- the gas-phase dissociative ionization e⁻ + MnCp(CO)2(OH2) → Mn(CO)2(OH2) + Cp⁺ + 2 e⁻: B2GP-PLYP-D3(BJ)//ωB97X-D3(BJ) (remark: not checked against measurements; the double hybrid and the other functionals disagree) Eth (thermochemical, 0 K) 13.45 eV
- gas-phase dissociative electron attachment e⁻ + Hf(NiPr2)(OMe)3 → Hf(NiPr2)(OMe)2⁻ + OCH3: PBE0-D3(BJ)//ωB97X-D3(BJ) (remark: not checked against measurements) Eth (thermochemical, 0 K) 4.75 eV
- gas-phase dissociative electron attachment e⁻ + SiCpF3 → SiCpF2⁻ + F: ωB97M-V//ωB97X-D3(BJ) (remark: not checked against measurements) Eth (thermochemical, 0 K) 4.63 eV
- the gas-phase dissociative electron attachment e⁻ + WCl5(thf) → WCl5⁻ + THF, thf: tetrahydrofuran: B2GP-PLYP-D3(BJ)//ωB97X-D3(BJ) (remark: not checked against measurements) Eth (thermochemical, 0 K) -2.09 eV
- gas-phase dissociative ionization e⁻ + Pt(vtms)(CO)2 → Pt(vtms)(CO)⁺ + CO + 2 e⁻, vtms: vinyltrimethylsilane: r2SCAN-D4//ωB97X-D3(BJ) (remark: not checked against measurements) Eth (thermochemical, 0 K) 9.63 eV
- the gas-phase dissociative ionization e⁻ + AsH(NEtMe)2 → As(NEtMe)2 + H⁺ + 2 e⁻: CCSD(T)//ωB97X-D3(BJ) (remark: not checked against measurements) Eth (thermochemical, 0 K) 16.51 eV
- the gas-phase dissociative ionization e⁻ + Cr(CO)4(CNMe) → Cr(CO)4⁺ + CNMe + 2 e⁻, CNMe: methyl isocyanide: PBE0-D3(BJ)//ωB97X-D3(BJ) (remark: a ground state's spin is unsure) Eth (thermochemical, 0 K) 8.86 eV
- the gas-phase dissociative ionization e⁻ + SbH2(NiPr2) → SbH2 + NiPr2⁺ (rearranged) + 2 e⁻: PBE0-D3(BJ)//ωB97X-D3(BJ) (remark: not checked against measurements) Eth (thermochemical, 0 K) 6.52 eV
- gas-phase dissociative ionization e⁻ + HfF(NMe2) → HfF + NMe2⁺ (rearranged) + 2 e⁻: PBE0-D3(BJ)//ωB97X-D3(BJ) (remark: not checked against measurements) Eth (thermochemical, 0 K) 9.71 eV
- gas-phase dissociative ionization e⁻ + TePhCl → TeCl + Ph⁺ + 2 e⁻: CCSD(T)//ωB97X-D3(BJ) (remark: not checked against measurements) Eth (thermochemical, 0 K) 10.96 eV
- the gas-phase ion-pair formation e⁻ + SiEt(NMe2)2 → SiEt(NMe2)⁻ + NMe2⁺ (rearranged) + e⁻: r2SCAN-D4//ωB97X-D3(BJ) (remark: not checked against measurements) Eth (thermochemical, 0 K) 8.17 eV
- the gas-phase dissociative ionization e⁻ + AsCl2(NHtBu) → AsCl(NHtBu) + Cl⁺ + 2 e⁻: CCSD(T)//ωB97X-D3(BJ) (remark: not checked against measurements) Eth (thermochemical, 0 K) 16.21 eV
- gas-phase dissociative ionization e⁻ + PH(NEtMe)2 → PH(NEtMe) + NEtMe⁺ (rearranged) + 2 e⁻: r2SCAN-D4//ωB97X-D3(BJ) (remark: not checked against measurements) Eth (thermochemical, 0 K) 7.86 eV
- gas-phase ion-pair formation e⁻ + ZrCl3(hmds) → ZrCl2(hmds)⁺ (rearranged) + Cl⁻ + e⁻, hmds: bis(trimethylsilyl)amido: PBE0-D3(BJ)//ωB97X-D3(BJ) (remark: not checked against measurements) Eth (thermochemical, 0 K) 6.96 eV
- gas-phase dissociative ionization e⁻ + CoCp(CO)(thf) → CoCp(thf)⁺ + CO + 2 e⁻, thf: tetrahydrofuran: PBE0-D3(BJ)//ωB97X-D3(BJ) (remark: not checked against measurements; a ground state's spin is unsure) Eth (thermochemical, 0 K) 6.90 eV
- the gas-phase dissociative electron attachment e⁻ + Al(iPr)3 → Al(iPr)2 + iPr⁻: CCSD(T)//ωB97X-D3(BJ) (remark: not checked against measurements) Eth (thermochemical, 0 K) 3.28 eV
- gas-phase dissociative ionization e⁻ + PtMe3(NH2) → PtMe3 + NH2⁺ + 2 e⁻: PBE0-D3(BJ)//ωB97X-D3(BJ) (remark: not checked against measurements) Eth (thermochemical, 0 K) 13.58 eV
- gas-phase dissociative ionization e⁻ + SeMe(NEt2) → Se(NEt2) + CH3⁺ + 2 e⁻: CCSD(T)//ωB97X-D3(BJ) (remark: not checked against measurements) Eth (thermochemical, 0 K) 12.02 eV
- gas-phase dissociative electron attachment e⁻ + SeH(hmds) → Se(hmds)⁻ + H, hmds: bis(trimethylsilyl)amido: B2GP-PLYP-D3(BJ)//ωB97X-D3(BJ) (remark: not checked against measurements) Eth (thermochemical, 0 K) 0.81 eV
- gas-phase DI process e⁻ + Co(CF3)(CO)3 → 2e⁻ + Co(CF3)(CO)2⁺ + CO: ωB97M-V//ωB97X-D3(BJ) (remark: not checked against measurements; far from the other functionals; a ground state's spin is unsure) Eth (thermochemical, 0 K) 8.76 eV
- gas-phase ion-pair formation e⁻ + Sb(NMe2)3 → Sb(NMe2)2⁻ + NMe2⁺ (rearranged) + e⁻: B2GP-PLYP-D3(BJ)//ωB97X-D3(BJ) (remark: not checked against measurements) Eth (thermochemical, 0 K) 7.05 eV
- the gas-phase ion-pair formation e⁻ + GaCl2(hmds) → GaCl(hmds)⁺ + Cl⁻ + e⁻, hmds: bis(trimethylsilyl)amido: B2GP-PLYP-D3(BJ)//ωB97X-D3(BJ) (remark: not checked against measurements) Eth (thermochemical, 0 K) 7.25 eV
- gas-phase dissociative electron attachment e⁻ + CoCp(C2Me2) → CoCp⁻ + MeC≡CMe, C2Me2: 2-butyne: r2SCAN-D4//ωB97X-D3(BJ) (remark: not checked against measurements; a ground state's spin is unsure; a structure keeps a stray imaginary mode) Eth (thermochemical, 0 K) 1.47 eV
- gas-phase dissociative ionization e⁻ + Ge(NHMe)(NEtMe) → Ge(NHMe) + NEtMe⁺ (rearranged) + 2 e⁻: CCSD(T)//ωB97X-D3(BJ) (remark: not checked against measurements) Eth (thermochemical, 0 K) 8.34 eV